First-principles data

[Cu(C3H6NO2)(H2O)](aq), linear, singlet, ligand bound by 1 amine N; ligand, in any protonation state: β-alaninate by ωB97M-V/SMD//B3LYP-D4 with 12 explicit outer waters => total IAO charge on the outer water molecules -0.04 e
[Ru(C3H5O3)(H2O)4]²⁺ complex in water, octahedral, doublet, ligand bound by 1 alcohol OH and 1 carboxyl O, protonated at coordinated alcohol O; ligand, in any protonation state: L-lactate by ωB97M-V/SMD//B3LYP-D4 with 12 explicit outer waters (remark: a structure keeps a stray imaginary mode) => total IAO charge on the outer water molecules 0.81 e
aqueous [TiO(C4H2O4)(H2O)3], octahedral, singlet, ligand bound by 2 carboxyl O; ligand, in any protonation state: maleate by ωB97M-V/SMD//B3LYP-D4 with 12 explicit outer waters => total IAO charge on the outer water molecules 0.16 e
[Ge(C2O4)(OH)4]²⁻ in aqueous solution, octahedral, singlet, ligand bound by 2 carboxyl O; ligand, in any protonation state: oxalate by ωB97M-V/SMD//B3LYP-D4 with 12 explicit outer waters => total IAO charge on the outer water molecules -0.46 e
aqueous [Au(C2H4NO2)(H2O)], linear, singlet, ligand bound by 1 amine N; ligand, in any protonation state: glycinate by ωB97M-V/SMD//B3LYP-D4 with 12 explicit outer waters => total IAO charge on the outer water molecules -0.04 e
[Co(C3H10N2)(H2O)4]²⁺ complex in water, octahedral, quartet, ligand bound by 2 amine N; ligand, in any protonation state: 1,3-diaminopropane by ωB97M-V/SMD//B3LYP-D4 with 12 explicit outer waters => total IAO charge on the outer water molecules 0.41 e
[FeCl3(H2O)3](aq), sextet state, octahedral geometry by ωB97M-V/SMD//B3LYP-D4 with 12 explicit outer waters => total IAO charge on the outer water molecules 0.31 e
[TeO(C6H4O2)(OH)3]⁻ anion in water, octahedral, singlet, ligand bound by 2 phenolic O; ligand, in any protonation state: catecholate by ωB97M-V/SMD//B3LYP-D4 with 12 explicit outer waters => total IAO charge on the outer water molecules -0.28 e
[SiF3(OH)(H2O)2](aq), singlet state, octahedral geometry by ωB97M-V/SMD//B3LYP-D4 with 12 explicit outer waters => total IAO charge on the outer water molecules 0.30 e
[Co(CH3S)(H2O)5]⁺ cation in water, octahedral, quartet, ligand bound by 1 thiol S; ligand, in any protonation state: methanethiolate by ωB97M-V/SMD//B3LYP-D4 with 12 explicit outer waters => total IAO charge on the outer water molecules 0.28 e
[Ru(C6H6NO6)(H2O)2](aq), octahedral, doublet, ligand bound by 1 amine N and 3 carboxyl O; ligand, in any protonation state: nitrilotriacetate by ωB97M-V/SMD//B3LYP-D4 with 12 explicit outer waters => total IAO charge on the outer water molecules 0.06 e
aqueous [TiF2(OH)2(H2O)2], octahedral, singlet by ωB97M-V/SMD//B3LYP-D4 with 12 explicit outer waters => total IAO charge on the outer water molecules 0.28 e
[TiCl4(H2O)2](aq), singlet state, octahedral geometry by ωB97M-V/SMD//B3LYP-D4 with 12 explicit outer waters => total IAO charge on the outer water molecules 0.34 e
aqueous [Ba(OH)2(H2O)5], capped trigonal prismatic, singlet by ωB97M-V/SMD//B3LYP-D4 with 12 explicit outer waters => total IAO charge on the outer water molecules -0.13 e
aqueous [BF3(H2O)], tetrahedral, singlet by ωB97M-V/SMD//B3LYP-D4 with 12 explicit outer waters => total IAO charge on the outer water molecules 0.25 e
aqueous [Co(C2H3O2)2(H2O)4], octahedral, quartet, ligand bound by 2 carboxyl O; ligand, in any protonation state: acetate by ωB97M-V/SMD//B3LYP-D4 with 12 explicit outer waters => total IAO charge on the outer water molecules -0.04 e
[Al(C2H3O2)(OH)(H2O)4]⁺ cation in water, octahedral, singlet, ligand bound by 1 carboxyl O; ligand, in any protonation state: acetate by ωB97M-V/SMD//B3LYP-D4 with 12 explicit outer waters => total IAO charge on the outer water molecules 0.40 e
aqueous [Nb(C6H6O7)(OH)3], octahedral, singlet, ligand bound by 1 alcohol O and 2 carboxyl O, protonated at carboxyl O ×2; ligand, in any protonation state: citrate by ωB97M-V/SMD//B3LYP-D4 with 12 explicit outer waters => total IAO charge on the outer water molecules 0.21 e
[Ru(C2H4N4)(H2O)5]3+ (solvent: water), octahedral, doublet, ligand bound by 1 ring N, protonated at ring N; ligand, in any protonation state: 3-amino-1,2,4-triazole by ωB97M-V/SMD//B3LYP-D4 with 12 explicit outer waters => total IAO charge on the outer water molecules 0.87 e
[Hf(NO3)(OH)3(H2O)3](aq), capped octahedral, singlet, ligand bound by 1 O; ligand, in any protonation state: nitrate by ωB97M-V/SMD//B3LYP-D4 with 12 explicit outer waters => total IAO charge on the outer water molecules -0.04 e
aqueous [Cr(C2H8N2)(H2O)4]³⁺, octahedral, quartet, ligand bound by 2 amine N; ligand, in any protonation state: ethylenediamine by ωB97M-V/SMD//B3LYP-D4 with 12 explicit outer waters => total IAO charge on the outer water molecules 0.75 e
aqueous [Zr(C2O4)2(H2O)4], square antiprismatic, singlet, ligand bound by 4 carboxyl O; ligand, in any protonation state: oxalate by ωB97M-V/SMD//B3LYP-D4 with 12 explicit outer waters => total IAO charge on the outer water molecules 0.50 e
[CoCl4]²⁻ in aqueous solution, tetrahedral, quartet by ωB97M-V/SMD//B3LYP-D4 with 12 explicit outer waters => total IAO charge on the outer water molecules -0.40 e
aqueous [WO2(C6H5O7)(OH)]²⁻, octahedral, singlet, ligand bound by 1 alcohol O and 2 carboxyl O, protonated at carboxyl O; ligand, in any protonation state: citrate by ωB97M-V/SMD//B3LYP-D4 with 12 explicit outer waters => total IAO charge on the outer water molecules -0.51 e